Computed values

Ca<sub>2</sub>Cu<sub>2</sub>Si (space group C2/c) was studied in DFT (r2SCAN), where its d<sub>NN</sub>(Cu–Si) equals 2.46 Å and its d<sub>NN</sub>(Ca–Cu) equals 2.94 Å.
Within DFT (r2SCAN), MgGa5 (space group Cmmm) is found to have a smallest gallium–gallium separation d<sub>min</sub> of 2.87 Å and a d<sub>NN</sub>(Mg–Ga) of 2.94 Å.